{"compound": "rhombohedral ordered InP0.5Sb0.5", "space_group": "R3m", "method": "PET-MAD-S 1.6 (machine-learned potential)", "formation enthalpy [eV per atom]": -0.2}
{"compound": "tetragonal Li2VNbO6", "space_group": "P4/m", "method": "r2SCAN", "formation enthalpy [eV per atom]": -2.5}
{"compound": "tetragonal La2Pd2Bi", "space_group": "P4/mbm", "method": "PBE", "remark": "doubtful: it includes the strain energy of another functional's geometry", "formation enthalpy [eV per atom]": -0.9}
{"compound": "hexagonal SiIn", "space_group": "P63mc", "method": "PET-OMAD-S (machine-learned potential)", "formation enthalpy [eV per atom]": 0.5}
{"compound": "cubic MgAg4Sn", "space_group": "F-43m", "method": "PBEsol", "remark": "doubtful: it includes the strain energy of another functional's geometry", "formation enthalpy [eV per atom]": -0.1}
{"compound": "trigonal iridium(IV) selenide", "space_group": "P-3m1", "method": "PBE+D3(BJ)", "formation enthalpy [eV per atom]": -0.3}
{"compound": "orthorhombic Mg14ZnGa", "space_group": "Amm2", "method": "revTPSS", "remark": "doubtful: it includes the strain energy of another functional's geometry", "formation enthalpy [eV per atom]": 0.0}
{"compound": "GeSc2SeTe3", "space_group": "Imm2", "method": "PBE", "formation enthalpy [eV per atom]": -0.9}
{"compound": "orthorhombic ordered Nb0.5Ta0.5O2", "space_group": "Pmn21", "method": "PBEsol", "formation enthalpy [eV per atom]": -2.7}
{"compound": "orthorhombic YNi4GeSi", "space_group": "Pnma", "method": "PBE", "formation enthalpy [eV per atom]": -0.6}
{"compound": "hexagonal Ca3FeAl2Si3", "space_group": "P63/mmc", "method": "PBE", "formation enthalpy [eV per atom]": -0.3}
{"compound": "AgCuAl2S4", "space_group": "I-4", "method": "MACE-MPA-0 (machine-learned potential)", "formation enthalpy [eV per atom]": -0.8}